DFT results

Within r2SCAN, a V_O[0] center in orthorhombic CsPaTeO6 [Imma] (O-rich regime) is found to have a formation enthalpy of 2.8 eV.

A V_N[0] center in monoclinic Li4ScHf2N5 [P2_1/m] (N-rich regime) was studied in r2SCAN, where its formation enthalpy equals 4.0 eV.

A V_Se[0] center in tetragonal NaCa3ZnAsSe3 [P4/nmm] (Se-rich regime) was studied in r2SCAN+rVV10, where its formation enthalpy equals 5.0 eV.

Within r2SCAN, a V_Ni[0] center in monoclinic W2NiPt3 [C2/m] (Ni-rich regime) is found to have a formation enthalpy of 1.6 eV.

Within r2SCAN, a V_O[0] center in rhombohedral indium gallium zinc oxide (ZnInGaO4) [R3m] (O-rich regime) is found to have a formation enthalpy of 4.5 eV.

A V_La[0] center in trigonal Ca3LaH9 [P3m1] (La-rich regime) was studied in r2SCAN, where its formation enthalpy equals 5.4 eV.

A neutral Zn vacancy in Cs4ZnSe3 [P-1] (Zn-rich) was studied in r2SCAN+rVV10, where its formation enthalpy equals 2.4 eV.

Within r2SCAN+U, a V_O[0] center in orthorhombic nickel aluminate (NiAl2O4) [Pnma] (O-rich regime) is found to have a formation enthalpy of 6.1 eV.

Within r2SCAN+rVV10, a V_O[0] center in orthorhombic PtSn3O8 [Pmn2_1] (O-rich regime) is found to have a formation enthalpy of 3.2 eV.

A V_O[0] center in monoclinic NaSr7Zn8O16 [Cm] (O-rich regime) was studied in r2SCAN, where its formation enthalpy equals 0.8 eV.

A V_Cd[0] center in monoclinic Cd7(BO3)4 [P2_1/c] (Cd-rich regime) was studied in r2SCAN, where its formation enthalpy equals 1.9 eV.

Within r2SCAN+rVV10, a V_Cu[0] center in chalcopyrite copper indium telluride (Cu-rich regime) is found to have a formation enthalpy of 0.1 eV.

Within r2SCAN+rVV10, a V_I[0] center in rhombohedral Cs9Ag3Sb2I6 [R-3m] (I-rich regime) is found to have a formation enthalpy of 3.7 eV.

Within r2SCAN, a V_Al[0] center in orthorhombic Y3AlC3 [Pnma] (Al-rich regime) is found to have a formation enthalpy of 4.0 eV.

A V_O[0] center in monoclinic Ca2IrTaO6 [P2_1/c] (O-rich regime) was studied in r2SCAN, where its formation enthalpy equals 4.7 eV.

Within r2SCAN, a V_N[0] center in tetragonal MnCrN2 [P4/mmm] (N-rich regime) is found to have a formation enthalpy of 1.5 eV.

Within r2SCAN, a V_Ni[0] center in orthorhombic NiPd2Al2Si [P2_12_12_1] (Ni-rich regime) is found to have a formation enthalpy of 1.4 eV.

Within r2SCAN+U, a v_V[0] center in monoclinic Ni(VO)2(PO4)2 [P2_1/c] (V-rich regime) is found to have a formation enthalpy of 9.8 eV.

Within r2SCAN, a neutral O vacancy in Ag3In4O8 [R-3m] (O-rich) is found to have a formation enthalpy of 0.2 eV.

Within r2SCAN, a V_S[0] center in monoclinic Ca3Y2SiS4 [C2/m] (S-rich regime) is found to have a formation enthalpy of 4.7 eV.

A neutral N vacancy in Li2B5C2N3 [C2221] (N-rich) was studied in r2SCAN, where its formation enthalpy equals 6.8 eV.

Within r2SCAN+rVV10, a V_Se[0] center in rhombohedral Sr3Zn2As2Se2 [R-3m] (Se-rich regime) is found to have a formation enthalpy of 4.9 eV.

Within r2SCAN, a neutral Sr vacancy in SrIr2BeB [C2/c] (Sr-rich) is found to have a formation enthalpy of 4.4 eV.

A V_Sc[0] center in rhombohedral ScAl [R-3m] (Sc-rich regime) was studied in r2SCAN, where its formation enthalpy equals 1.6 eV.